Computed values

crystal  case  theory  result
aqueous species Mn(NH₃)₆³⁺  OC-6 geometry, quintet  B3LYP-D4/C-PCM with no outer waters  r(N–H) for the most positive H 1.026 angstrom; ZPE 608.4 kJ/mol; harmonic Mn–ligand symmetric stretching frequency 436 cm⁻¹; CN(Mn) 6
C₂H₉N₂ monocation in an aqueous medium  singlet, protonated at amine N; ligand, in any protonation state: ethylenediamine  B3LYP-D4/C-PCM with no outer waters  r(N–H) for the most positive H 1.028 angstrom; ZPE 327.8 kJ/mol